{"formula": "elemental silicon-I", "case": "pair made of a lattice vacancy and chlorine at an interstitial site, global-minimum configuration found for each charge state", "xc": "DFT-HSE06", "remark": "the spin is unsure; it may have changed its form", "formation energy shift for q = 0 under -2% in-plane biaxial strain on (001), energetically preferred orientation [meV]": 8}
{"formula": "zinc-blende gallium monophosphide", "sg": "F4̄3m", "case": "pair made of magnesium substituting for gallium and hydrogen at an interstitial site, global-minimum configuration found for each charge state", "xc": "DFT-HSE06", "remark": "it may have changed its form; not checked against measurements", "formation energy shift for q = 0 under -2% in-plane biaxial strain on (001), energetically preferred orientation [meV]": 126, "formation energy shift for q = 0 under +2% in-plane biaxial strain on (001), energetically preferred orientation [meV]": -221, "strain-induced shift in formation energy for the lowest-energy defect orientation, uniaxial stress along [110], -1% strain, q = 0 [meV]": 21}